When the N–Cu complex (N_O–Cu_i) in α-Al2O3 (charge +2, spin 1, about C1 symmetry, nucleus: Cu with 5 O at 1.93 to 2.01 Å, 1 N at 1.94 Å and 2 Al at 2.26 to 2.28 Å, part of the defect and with the most spin) is calculated with r2SCAN on HSE06 geometries (remark: not checked against measurements), the e²Qq/h for ⁶³Cu is 49.2 MHz. We ran DD-PBE0 on HSE06 geometries on the Zr–Cu complex (Zr_Si–Cu_i) in alpha-quartz SiO2 (charge +2, spin 1/2, about C1 symmetry, nucleus: Cu with 4 O at 1.88 to 2.28 Å, part of the defect and with the most spin) (remark: not checked against measurements; the sign means little, as η is near 1) and found that its e²Qq/h for ⁶³Cu is 85.3 MHz. We ran HSE06 on the S–Cu complex (S_O–Cu_i) in monoclinic HfO2 (charge 0, spin 1/2, on the O site with 3 Hf at a mean 2.08 Å, about C1 symmetry, nucleus: Cu with 2 O at 1.98 to 2.31 Å, 1 S at 2.20 Å and 4 Hf at 2.65 to 2.84 Å, part of the defect and with the most spin) (remark: not checked against measurements; this charge is never the stable one) and found that its e²Qq/h for ⁶³Cu is -43.0 MHz and its η_EFG is 0.38.